Q: What does r²SCAN+rVV10 give for Ba2MgZrS5 [Cmc21]?
A: The first moment of the normalized barium partial phonon density of states is 91 1/cm, the first moment of the normalized magnesium partial phonon density of states is 260 1/cm, the first moment of the normalized zirconium partial phonon density of states is 145 1/cm and the first moment of the normalized sulfur partial phonon density of states is 222 1/cm.

Task: estimate the r²SCAN result for YScO2(O2) [Cm, no. 8] (remark: signs depend on the cell's orientation).
Answer: bare electronic contribution to r21 -0.43 pm/V, bare electronic contribution to r62 -0.40 pm/V, bare electronic contribution to r11 0.24 pm/V, bare electronic contribution to r42 -0.47 pm/V, bare electronic contribution to r53 -0.31 pm/V and bare electronic contribution to r33 0.15 pm/V

Q: What does r²SCAN with spin–orbit coupling give for Sr3Ga2P4 [Pnnm, no. 58] (remark: The undoped crystal's own electrons and holes change the coefficient by 10 μV/K or more up to 10¹⁹ per cm³ at 900 K, and the second set's often at heavier doping and lower temperature too. Those values hang on the gap, and on giving electrons and holes the same relaxation time. r2SCAN usually makes a gap too narrow. HSE06 gives these bands a gap of 1.20 eV)?
A: The undoped conductivity σ along lattice vector a divided by scattering time τ at 600 K is 0.00071 ×10¹⁸ per Ω m s, the undoped conductivity σ along lattice vector a divided by scattering time τ at 900 K is 0.017 ×10¹⁸ per Ω m s, the undoped conductivity σ along lattice vector b divided by scattering time τ at 600 K is 0.0013 ×10¹⁸ per Ω m s, the undoped conductivity σ along lattice vector b divided by scattering time τ at 900 K is 0.025 ×10¹⁸ per Ω m s, the undoped electrical conductivity over relaxation time along the c axis at 600 K is 0.0091 ×10¹⁸ per Ω m s and the undoped electrical conductivity over relaxation time along the c axis at 900 K is 0.21 ×10¹⁸ per Ω m s.

Q: What does PBEsol with spin–orbit coupling give for YPdAuSi2 [I-4m2, no. 119]?
A: The plasma frequency ω_p is 5.3 eV, the rms electron speed at E_F is 0.78 ×10⁶ m/s, the Allen–Dynes logarithmically averaged phonon energy is 15 meV, the Allen–Dynes root-mean-square phonon frequency ω_2 is 22 meV, the Eliashberg function moment 2∫ω α²F(ω) dω is 150 meV² and the phonon energy ħω where cumulative λ(ω) reaches λ/2 is 14 meV.

Q: What does r²SCAN+rVV10 give for CsHg5Cl11 [C2/m, no. 12]?
A: The phonon free energy F_ph(50 K) is 21 meV/atom, the phonon free energy F_ph(100 K) is 13 meV/atom, the phonon free energy F_ph(200 K) is -18 meV/atom, the phonon free energy F_ph(298 K) is -60 meV/atom, the phonon free energy F_ph(600 K) is -233 meV/atom and the phonon free energy F_ph(1000 K) is -521 meV/atom.

Task: estimate the r²SCAN result for Y3ONSe2 [C2/m, no. 12].
Answer: ΔH_f -2.58 eV atom⁻¹

Task: estimate the r²SCAN+rVV10 result for Ca3AlSb3 [Pnma] (at 300 K).
Answer: third- to second-order force ratio F_3/F_2 in percent at classical thermal displacements 20, four-phonon scattering as a percentage of all scattering of heat-carrying phonons 5 and coherence contribution to lattice thermal conductivity in percent 8

Task: estimate the r²SCAN+U result for Ba3Fe2NbO9 [P-3m1, no. 164].
Answer: single-axis rms displacement u_rms (Ba, 298 K) 0.070 angstrom, single-axis rms displacement u_rms (Fe, 298 K) 0.064 angstrom, single-axis rms displacement u_rms (Nb, 298 K) 0.054 angstrom and single-axis rms displacement u_rms (O, 298 K) 0.083 angstrom